Simulation summary

compound & space group & functional & result \\
\hline
triclinic C$_{13}$H$_{13}$ClN$_{4}$O$_{6}$ & P-1, no. 2 & r2SCAN+rVV10 & enthalpy of formation -0.10 eV per atom \\
tetragonal Rb$_{2}$WSCl$_{5}$ & I4mm, no. 107 & r2SCAN+U+rVV10 & Néel temperature T$_{N}$ 4.3 K; mean-field ordering temperature 11 K; θ$_{CW}$ -7.4 K; magnon bandwidth W 6.3 meV; spin-wave velocity v$_{sw}$ (maximum) 4.1 km s⁻¹ \\
C26H27NO4 & P1 & r2SCAN+rVV10 & zz component of the N electric-field-gradient tensor in its principal axis system -12.4 ×10²¹ V/m²; η$_{Q}$(N) 0.02; N NQCC (absolute value) 6.15 MHz; highest-frequency N NQR line 4.65 MHz \\
monoclinic BiTiWO$_{6}$ & C2, no. 5 & r2SCAN+U & Curie point T$_{c}$ 12 K; mean-field ordering temperature 15 K; θ$_{CW}$ 15 K; magnon bandwidth W 13 meV; spin-wave exchange stiffness D 42 meV Å²; A$_{exch}$ 0.14 pJ/m \\
cubic RuAl$_{12}$ & Im-3, no. 204 & r2SCAN & ruthenium 4d occupation number per atom 7.6; normalized first moment of the occupied Ru 4d projected density of states about E$_{F}$ -3.33 eV; aluminum 3p occupation number per atom 2.1; normalized first moment of the occupied Al 3p projected density of states about E$_{F}$ -4.38 eV \\
orthorhombic scandium arsenate & Cmcm, no. 63 & r2SCAN & As NQCC (absolute value) 39.1 MHz; highest-frequency As NQR line 20.6 MHz \\
orthorhombic Sc$_{2}$AuSi & Amm2, no. 38 & r2SCAN & elastic stiffness constant C$_{44}$ 46.0 GPa; elastic stiffness constant C$_{55}$ 73.8 GPa; elastic stiffness constant C$_{66}$ 82.0 GPa \\
monoclinic Cs$_{3}$CrO$_{4}$ & C2, no. 5 & r2SCAN+U & electron DOS effective mass 9.2 m_e; CB effective density of states at 300 K 7e+20 cm^-3; gap to the next-higher conduction band in the same spin channel 1.17 eV; absolute energy difference between the majority- and minority-spin conduction band edges 0.80 eV; effective hole mass 7.2 m_e; valence-band density-of-states effective mass 3.7 m_e \\